GeRu2O5 (P21/c) / r2SCAN meta-GGA / ΔEf: -1.27 eV per atom
GaNb2W2S8 (Imm2) / the learned potential PET-MAD, at its own relaxed structure and not DFT's / volume after relaxation with a machine learning potential: 18.55 A^3/atom / MLIP formation energy (MLIP-relaxed structures): -0.982 eV per atom / ML-potential decomposition energy (negative if stable, all structures relaxed with the same potential): 59 meV/atom